Calculated properties

ZrAuCu4 [F-43m], neutral missing Au atom (V_Au), 24-atom cell, from the pure elements
functional: DFT-PBEsol
defect formation energy: 2.89 eV

Mg2Sc3Cu [P4/mmm]
functional: r²SCAN+SOC
density of states within about 0.4 eV of the Fermi level: 0.851 states/eV per atom

Ba5Sb2O2 [C2/m]
functional: MACE-MPA-0 (machine-learned potential)
shear modulus (Hill average): 14.23 GPa
Young's modulus (Hill average): 36.37 GPa
highest zone-centre vibration of the computed cell: 295.8 cm⁻¹
Poisson's ratio (Hill average): 0.277
longitudinal speed of sound in a polycrystal: 3.018 km/s
transverse speed of sound in a polycrystal: 1.675 km/s

Sr3ScCrO6 [R-3c]
functional: rSCAN
remark: not the ground state
largest spin moment on one atom: 2.770 μB

Cr23C6 [Fm-3m]
functional: SCAN
remark: doubtful: it includes the strain energy of another functional's geometry
energy of formation: -0.06 eV/atom
measured: formation enthalpy -327 kJ/mol (298 K)

Mg4MnCd3S4Te4 [Cm]
functional: hybrid DFT (HSE06)
energy of formation: -0.99 eV/atom

Pd2AgSb [Fm-3m]
functional: r²SCAN+SOC
density of states within about 0.2 eV of the Fermi level: 0.461 states/eV per atom
mean Fermi velocity: 6.856 10⁵ m/s

Mn2FeGaC [P2/m], Ge replacing C (Ge_C), 1 in 6
functional: hybrid DFT (HSE06)
density of states within about 0.4 eV of the Fermi level: 0.312 states/eV per atom
spin polarisation near the Fermi level: -17.65 %
net spin moment of the cell: 56.55 μB
largest spin moment on one atom: 3.812 μB

HfPdSi [Pnma], neutral Pd interstitial (Pd_i), 24-atom cell
functional: DFT (r2SCAN)
largest shift of a host atom: 0.433 Å

Rh4Ni5 [I4/mmm], (100) surface, 7.7 Å film
functional: DFT-PBEsol
surface energy: 2.80 J/m2

TaRuCoPt [Pmmm], Rh replacing Co (Rh_Co), 1 in 8
functional: DFT-PBEsol
lattice constant a: 3.733 Å
lattice constant b: 3.779 Å
lattice constant c: 3.925 Å
mean distance from the doped site to its 12 nearest neighbours: 2.723 Å
change in volume per atom: 0.760 %

Ni4CuAl5 [P4/mmm], (101) surface, 8.5 Å film
functional: DFT-PBEsol
work function: 4.49 eV